Calculations on Y4P2TeSe (C2/m) with DFT-r2SCAN yield a cell volume per atom of 24.8 Å³ per atom.
Calculations on HfTiNiSi3 (Amm2) with DFT-PBEsol yield a cell volume per atom of 14.6 Å³ per atom.
Calculations on Ni3AuZn2 (P4/mmm) with DFT-r2SCAN yield a cell volume per atom of 12.4 Å³ per atom.
With DFT-PBEsol, we obtain for Ta3Nb5Si6 (Amm2) a cell volume per atom of 15.7 Å³ per atom.
Calculations on TiAgCuAl (F-43m) with DFT-r2SCAN yield a cell volume per atom of 15.0 Å³ per atom.
Calculations on Hf4NbMoC2N4 (P1) with DFT-HSE06 yield a cell volume per atom of 11.3 Å³ per atom.
Calculations on Ca4Cd3AuZn8 (Cm) with DFT-PBEsol yield a cell volume per atom of 19.9 Å³ per atom.
With DFT-r2SCAN, we obtain for Fe3Pt4Ni2 (C2/m) a cell volume per atom of 13.4 Å³ per atom.